{"formula": "La2NiRu", "sg": "Amm2", "xc": "r2SCAN", "DOS at EF [per eV per atom]": 0.41}
{"formula": "BaCu2Zn9", "sg": "I41/amd", "xc": "r2SCAN", "bare intraband plasma frequency ħω_p [eV]": 3.83, "minimum unscreened plasma energy over polarizations [eV]": 2.99, "lowest plasmon energy [eV]": 11.60, "plasmonic quality factor −ε1/ε2 at 633 nm": 0.38, "total solar absorptance of an opaque surface [%]": 31, "visible transmittance T_vis at a film thickness of 10 nm [%]": 15}